Task: estimate the r2SCAN+rVV10 result for EtSH adsorbed on GaAs(100)-(2×2), ending in As-S pairs (adsorbed as the whole molecule, 0.78 per square nanometre).
Answer: shortest S_ads–As_surf bond distance 2.78 Å